Computed values

the aqueous reaction H2O2 + Al(OH)2(NHAlF2(H2O))(H2O) → AlF2(OOH)(H2O) + Al(OH)2(NH2)(H2O) (undissociated molecules at 1 mol/L in pure water, no explicit solvent) was studied in ωB97M-V/C-PCM//B3LYP-D4 (remark: checked against only a few measurements), where its reaction free energy at 25 °C equals -4.2 kJ mol⁻¹.
Within ωB97M-V/SMD//B3LYP-D4, the reaction Si(OH)2(CH3)2 + HF → CH4 + SiF(OH)2(CH3) in aqueous solution (1 M undissociated species in pure water, implicit solvent only) (remark: checked against only a few measurements; the continuum hydrates HF too weakly) is found to have a reaction free energy at 25 °C of -144.6 kJ mol⁻¹ and an electronic reaction energy ΔE of -142.4 kJ mol⁻¹.